amorphous indium-gallium oxide (1:5 In:Ga), Ga atom (bonded to 4 O; 3.22 Å from the defect) at an O vacancy holding one H (charge +1; as H on metal; the missing O was bonded to 1 In and 2 Ga; nearest metals Ga at 1.7 Å, In at 2.1 Å, Ga at 2.3 Å, Ga at 3.2 Å and Ga at 3.4 Å) by LAK on r²SCAN geometries (remark: such values missed their lab check; a learned potential made the glass) -> C_Q(⁷¹Ga) -6.5 MHz
molybdenum silicide (MoSi₂) [I4/mmm], niobium substituting for silicon (Nb_{Si}) by RPBE on r²SCAN geometries (remark: not checked against measurements; may not be converged with the cell's size) -> solution energy of Nb relative to bulk Nb and bulk Si 2.37 eV
abstraction transition state of Zn(C₂H₅)₂(g) + O(g) → Zn(CH₃CH)(C₂H₅)(g) + OH(g), on the S = 1 surface by ωB97X-D3(BJ) -> net spin population on the first reactant fragment 1.40
diamond-cubic Ge [Fd-3m], Ga on Ge's site next to a vacancy of Ge, at the measured lattice, charge -2, spin 1/2, about Cs symmetry, nucleus: Ge with 4 Ge at 2.45 to 2.51 Å, 4.47 Å from the atom with the most spin, mean of 2 alike by DD-PBE0 on HSE06 geometries (remark: probably depends on the cell's size; sensitive to the k-mesh) -> atomic spin population (Voronoi partitioning) 0.012 electrons